Simulation summary

Calculations on an ordered monolayer of the phosphonic acid C11H25O4P (R-PO(OH)2 → RPO3H* + ½ H2, R = 11-hydroxyundecyl) on Ag(111) (clean surface) with rev-vdW-DF2 (remark: this kind of calculation missed its lab check) yield a surface coverage that minimizes the energy per molecule (out of 3.47, 3.97 and 4.63) of 3.97 molecules/nm².